First-principles data

1. one Mg atom on free-standing monolayer 1T-ZrS2 with two S vacancies, one in each face and as close as they can be: rev-vdW-DF2 on r²SCAN+rVV10 geometries (remark: not checked against measurements; the empty opening is metastable) permeation barrier across the sheet, referenced to the landing site 1.39 eV
2. bare Cu(111), reaction Ru(EtCp)2 → C14H17Ru* + H* (by C-H scission; Ru(EtCp)2 = bis(ethylcyclopentadienyl)ruthenium) at a full inhibitor layer of pyrrole (bound by pyrrole → C4H4N* + ½ H2; 4.0 per nm²), 1.48 nm² cell, gas at 10 Pa: transition-state theory on rev-vdW-DF2//r²SCAN+rVV10 (remark: not checked against measurements; a product has no bond to the surface, and might desorb; assumes that the H is carried off; with estimated vibrations) log10 of the net rate per site in s⁻¹ at 150 °C, ignoring competing reactions -11.6, log10 of the net rate per site in s⁻¹ at 250 °C, ignoring competing reactions -9.5, log10 of the net rate per site in s⁻¹ at 350 °C, ignoring competing reactions -8.0
3. elementary step cyclo-CH(SiI)CHCHCHCH* → (Cp)* + SiI* on the Si termination of PtSi(011) (cell axes b < a < c): r²SCAN+rVV10//rev-vdW-DF2 (remark: not checked against measurements) reaction energy E_rxn, non-interacting separate adsorbates 0.38 eV
4. RuAl(110) (clean surface), surface Ru atom (bonded to 6 Al and 4 Ru, and to F of the adsorbate; level with the adsorbate-free surface's top heavy atom) beside intact adsorbed WF6, coverage 1.00 per nm²: r²SCAN on r²SCAN+rVV10 geometries (remark: partly dissociated, with a bond stretched by over 18%; at best metastable, as a reacted form is lower) ground-state partial charge on Ru from Bader analysis -1.57 e, net Bader charge of the core-ionized ruthenium atom, core-hole charge included -1.42 e
5. cubic Pd (space group Fm-3m), 1/2[1-10](110) slip: LDA on r²SCAN geometries (remark: not checked against measurements) unstable stacking fault energy γ_usf with relaxation only normal to the slip plane 772 mJ/m²
6. one Fe atom on a free-standing 1H-MoSe2 sheet with an O impurity on one Se site of the upper surface: rev-vdW-DF2 on r²SCAN+rVV10 geometries (remark: not checked against measurements; assumes that the spin changes freely) E_b(top→bottom) through the sheet, referenced to the landing site 0.83 eV, energy barrier for penetration through the sheet from below, measured from the landing site 0.91 eV
7. dissociation of H from adsorbed AlH3(N(CH3)3), leaving AlH2(N(CH3)3)* with H* also adsorbed, at Mo(110): r²SCAN+rVV10//rev-vdW-DF2 (remark: this method puts whole depositions too far uphill) reaction energy E_rxn, non-interacting separate adsorbates -0.16 eV
8. anatase TiO2 with 1 Al for Ti and 1 Ta for Ti in 16 formula units, lowest arrangement found, stress-free, space group Pmm2, the ideal anatase cell's axes a ≤ b: PBEsol on r²SCAN+rVV10 geometries (remark: not checked against measurements) average titanium Born charge along a 6.49 e, bb component of the Born effective charge tensor averaged over Ti sites 6.40 e, mean Ti Born charge Z* parallel to the c axis 5.55 e, average aluminum Born charge along a 3.64 e, bb component of the Born effective charge tensor averaged over Al sites 3.70 e, mean Al Born charge Z* parallel to the c axis 3.67 e